harmonic transition-state theory on rev-vdW-DF2 run on step in which adsorbed CH3NC(CH3)O and adsorbed O react to give adsorbed CH3C(O)NCH2 and adsorbed OH on Ru(0001) (remark: this method missed its lab check on barriers) finished: log10 of the forward rate constant in site⁻¹ s⁻¹ at 200 °C and unit coverages = -1.1, log10 of the forward rate constant in site⁻¹ s⁻¹ at 300 °C and unit coverages = 1.3, log10 of the forward rate constant in site⁻¹ s⁻¹ at 400 °C and unit coverages = 3.0, log₁₀(k_−1/s⁻¹), reverse step, per site with θ = 1 for each reacting adsorbate, T = 300 °C = 4.4